bare W(110), inhibitor layer of benzenethiol (bound by PhSH → C6H5S* + ½ H2), 1.48 nm² cell; RPBE//r2SCAN+rVV10 (remark: r2SCAN+rVV10 missed its lab check on layers' densities and losses); reaction energy per additional molecule on increasing the coverage from 0 to 0.7 nm⁻² -2.42 eV
a-HfO₂ with 6.7 F/nm², tricarbonyl(trimethylenemethane)ruthenium adsorbed on a full inhibitor layer of aniline (bound by aniline → aniline*; 3.3 per nm²), 1.19 nm² supercell; transition-state theory on optB88-vdW//r2SCAN+rVV10 (remark: not checked against measurements; one patch of a glass that a learned potential made; the slab has a lower form; with estimated vibrations); activation energy of non-dissociative desorption at 250 °C (Arrhenius) 0.66 eV; decadic logarithm of the molecular desorption rate constant in s⁻¹ at 150 °C 9.7; decadic logarithm of the molecular desorption rate constant in s⁻¹ at 250 °C 11.2; decadic logarithm of the molecular desorption rate constant in s⁻¹ at 350 °C 12.2
bare TiN(100), reaction MoO2Cl2 → MoO2Cl* + Cl* at a full inhibitor layer of benzaldehyde (bound by benzaldehyde → benzaldehyde*; 2.2 per nm²), 1.78 nm² cell, gas at 10 Pa; transition-state theory on r2SCAN+rVV10 (remark: not checked against measurements; from a constrained structure, not a true saddle; its electronic state is in doubt; other bonds change too; the inhibitors move aside, over an unknown barrier; with estimated vibrations); log10(r_net / s⁻¹) per site at 250 °C, competing reactions neglected 4.2; log10(r_net / s⁻¹) per site at 400 °C, competing reactions neglected 4.2; log10(r_net / s⁻¹) per site at 550 °C, competing reactions neglected 4.1
amorphous SiO₂ film surface with an areal OH density of 4.1/nm², reaction C4H7O2* + H2O → nPrCOOH + OH* at a full inhibitor layer of butanoic acid (bound by nPrCOOH + OH* → C4H7O2* + H2O; 3.4 per nm²), 1.45 nm² supercell; r2SCAN+rVV10 (remark: one patch of a glass that a learned potential made; the slab has a lower form); dTS(H–O) of the bond formed in the reaction 1.00 angstrom; dTS(O–Si) of the bond formed in the reaction 1.68 angstrom; dTS(O–H) of the bond cleaved in the reaction 1.61 angstrom; dTS(O–Si) of the bond cleaved in the reaction 2.40 angstrom; lower bound for the imaginary normal-mode frequency of the first-order saddle point 107 cm^-1; zero-point energy difference between the transition state and the separated reactants 0.13 eV